Calculated properties

HSE06 ΔSCF on r2SCAN geometries run on monoclinic HZO (Pc, no. 7), interstitial nitrogen, polar orthorhombic phase, Hf and Zr in alternate (001) planes, charge +3, atom: Hf with 7 O at 1.98 to 2.29 Å and 1 N at 2.38 Å, 2.4 Å from the defect (remark: such values missed their lab check, which had only other elements; the frozen core may make Hf's shifts 10 to 20% too large) finished: ΔBE(Hf 4f) vs. defect-free bulk = 0.72 eV
DFT-r2SCAN run on an O vacancy in a stack of orthorhombic Hf0.5Zr0.5O2 between W(001) electrodes with 6.0 more O per nm², 6.5 Å from the electrode's outer plane at interface 2, in the orthorhombic Hf0.5Zr0.5O2, at a site bonded to 1 Hf + 2 Zr, 7.5×10¹³ per cm² (remark: one site in one model; includes a wider rearrangement of the stack; not checked against measurements) finished: formation energy with E_F at the electrode Fermi level, relative to O2 molecules = 5.33 eV, scavenging energy for moving this site's O to an interstitial site inside the electrode (negative = favourable) = 5.23 eV, E(O moved to nearer interface) − E(O at this site) = 2.09 eV
DFT-r2SCAN run on hexagonal aluminum nitride (P63mc, no. 186), (10-10) IDB*, 2×10²⁰ h⁺/cm³ in the valence band finished: excess volume per unit fault area, ΔV/A = 0.029 angstrom
LAK on r2SCAN geometries run on amorphous ternary oxide containing indium and gallium in a mole ratio of 3 to 1, In atom (bonded to 6 O; 2.70 Å from the defect) at interstitial H (charge +1; as a hydroxyl; nearest metals In at 2.5 Å, In at 2.7 Å, In at 2.7 Å, In at 2.9 Å and In at 3.0 Å) (remark: such values missed their lab check, which had only other elements; a learned potential made the glass; includes a lasting rearrangement of the glass; the sign means little, as η is near 1) finished: quadrupole coupling constant C_Q of ¹¹⁵In = -249 MHz